{"compound": "NiSn2", "space_group": "I4/mcm, No. 140", "method": "MACE-MPA-0 (machine-learned potential)", "lowest zone-center optical phonon frequency (negative if imaginary) [cm-1]": 90.53}
{"compound": "VPb2", "space_group": "Fddd, No. 70", "method": "SevenNet-l3i5 (machine-learned potential)", "lowest zone-center optical phonon frequency (negative if imaginary) [cm-1]": 41.51}
{"compound": "YFe2CoC", "space_group": "P4/mmm, No. 123", "method": "DFT (PBEsol)", "lowest zone-center optical phonon frequency (negative if imaginary) [cm-1]": 140.0}
{"compound": "PtSiS", "space_group": "Pca2_1, No. 29", "method": "MACE-MPA-0 (machine-learned potential)", "lowest zone-center optical phonon frequency (negative if imaginary) [cm-1]": 93.55}
{"compound": "Pb4SnSe3Te2", "space_group": "R-3m", "method": "GFN1-xTB (tight binding)", "lowest zone-center optical phonon frequency (negative if imaginary) [cm-1]": 34.44}
{"compound": "Mg3Zn3Se5Te", "space_group": "P3m1, No. 156", "method": "PET-OMat-S (machine-learned potential)", "lowest zone-center optical phonon frequency (negative if imaginary) [cm-1]": 27.07}
{"compound": "In3Al2AsSb4", "space_group": "C2, No. 5", "method": "MACE-MPA-0+D3(BJ) (machine-learned potential)", "lowest zone-center optical phonon frequency (negative if imaginary) [cm-1]": 55.65}
{"compound": "Heusler MnNi2Sb", "method": "DFT (PBEsol)", "lowest zone-center optical phonon frequency (negative if imaginary) [cm-1]": 131.9}